HSE06 hybrid DFT predicts that C on O's site next to Lu on Hf's site in monoclinic HfO2 (space group P21/c) (charge +2, spin 1/2, on the O site with 3 Hf at a mean 2.08 Å, about C1 symmetry, nucleus: Hf with 7 O at 2.08 to 2.20 Å, 2.91 Å from the atom with the most spin) (remark: the isotropic part lacks core polarization) has a ¹⁷⁷Hf A-tensor eigenvalue of smallest magnitude of 17.4 MHz, a principal component of A(¹⁷⁷Hf) with the second-largest magnitude of 17.6 MHz and a ¹⁷⁷Hf A-tensor eigenvalue of largest magnitude of 23.8 MHz. HSE06 hybrid DFT predicts that O-site F next to the O vacancy in hafnon (HfSiO4) (charge 0, spin 1/2, about Cs symmetry, nucleus: Hf with 7 O at 2.08 to 2.27 Å, 2.98 Å from the atom with the most spin) (remark: hardly checked against measurements for such a metal; this charge is never the stable one; the orbital term is left out, and may be large; the isotropic part lacks core polarization) has a ¹⁷⁷Hf A-tensor eigenvalue of smallest magnitude of 42.6 MHz, a principal component of A(¹⁷⁷Hf) with the second-largest magnitude of 43.4 MHz and a ¹⁷⁷Hf A-tensor eigenvalue of largest magnitude of 50.8 MHz. HSE06 hybrid DFT gives S on O's site in HfZrO4 (space group Pc) (polar orthorhombic phase, Hf and Zr in alternate (001) planes, charge +3, spin 1/2, on the O site with 2 Hf and 1 Zr at a mean 2.11 Å, about C1 symmetry, nucleus: Hf with 6 O at 1.97 to 2.31 Å and 1 S at 2.51 Å, 2.51 Å from the atom with the most spin) (remark: this charge is never the stable one; the isotropic part lacks core polarization) a ¹⁷⁷Hf A-tensor eigenvalue of smallest magnitude of 75.6 MHz, a principal component of A(¹⁷⁷Hf) with the second-largest magnitude of 77.6 MHz and a ¹⁷⁷Hf A-tensor eigenvalue of largest magnitude of 118 MHz.